We ran LDA on wurtzite InAs (under biaxial strain of +1.6% in the (10-10) plane, other dimensions fixed) and found that its E_strain is 5.742 meV/atom and its average in-plane stress (tensile positive) is 2.083 GPa.
When ordered In0.25Ga0.25Al0.5P0.5Sb0.25As0.25 [Cm] ((010) biaxial strain, ε = -1%) is calculated with GFN1-xTB (tight binding), the E_strain is 1.685 meV/atom and the average in-plane stress (tensile positive) is -1.172 GPa.
We ran PET-OMAD-S (machine-learned potential) on In5P2Bi2Sb [C2] ((001) biaxial strain, ε = +0.75%) and found that its E_strain is 0.689 meV/atom and its average in-plane stress (tensile positive) is 0.490 GPa.
When In2B3N4As [Imm2] (under biaxial strain of +4.5% in the (001) plane, other dimensions fixed) is calculated with rev-vdW-DF2, the E_strain is 44.52 meV/atom and the average in-plane stress (tensile positive) is 12.57 GPa.
We ran MACE-MPA-0 (machine-learned potential) on Hf2Ti2Mn3Ir [Pmmm] ((100) biaxial strain, ε = +0.8%) and found that its E_strain is 1.714 meV/atom and its average in-plane stress (tensile positive) is 2.247 GPa.
When ordered MgZr0.5Ti0.5O3 [R3] ((11-20) biaxial strain, ε = -2.4%) is calculated with CHGNet 0.3.0 (machine-learned potential), the E_strain is 8.952 meV/atom and the average in-plane stress (tensile positive) is -5.510 GPa.
We ran MACE-MPA-0 (machine-learned potential) on ordered K0.5Na0.5TaO3 [Amm2] ((001) biaxial strain, ε = +3%) and found that its E_strain is 23.89 meV/atom and its average in-plane stress (tensile positive) is 9.550 GPa.
We ran PET-OMat-S (machine-learned potential) on body-centered cubic W (under uniaxial strain of -2.25% in the [111] direction) and found that its E_strain is 9.919 meV/atom and its stress along the uniaxial loading direction (positive for tension) is -9.089 GPa.
We ran r2SCAN on Rb2LiAsF6 [Fm-3m] (-2.4% uniaxial strain along [001]) and found that its E_strain is 1.070 meV/atom and its stress along the uniaxial loading direction (positive for tension) is -1.016 GPa.
When coesite (SiO2) ((100) biaxial strain, ε = -1%) is calculated with non-SCC DFTB (tight binding), the E_strain is 1.217 meV/atom and the average in-plane stress (tensile positive) is -1.737 GPa.
When HfGe2 [Cmcm] (under uniaxial strain of -3% in the [100] direction) is calculated with PET-OMAD-S (machine-learned potential), the E_strain is 6.409 meV/atom and the stress along the uniaxial loading direction (positive for tension) is -3.963 GPa.
We ran EAM (force field) on Ta4Mo3 [C2/m] ((001) biaxial strain, ε = -1%) and found that its E_strain is 3.341 meV/atom and its average in-plane stress (tensile positive) is -3.176 GPa.
When W3Pt [Pm-3n] ((001) biaxial strain, ε = +2%) is calculated with EAM (force field), the E_strain is 23.30 meV/atom and the average in-plane stress (tensile positive) is 11.06 GPa.
When MgB4 [Pnma] ((100) biaxial strain, ε = -1.2%) is calculated with SevenNet-0 (machine-learned potential), the E_strain is 2.356 meV/atom and the average in-plane stress (tensile positive) is -3.425 GPa.
We ran Stillinger-Weber (force field) on wurtzite CdS [P63mc] (+2% biaxial strain in the (10-10) plane) and found that its E_strain is 8.014 meV/atom and its average in-plane stress (tensile positive) is 2.522 GPa.
When TaAs [I4_1md] (under uniaxial strain of +1% in the [100] direction) is calculated with PET-OMat-S (machine-learned potential), the E_strain is 0.984 meV/atom and the stress along the uniaxial loading direction (positive for tension) is 1.754 GPa.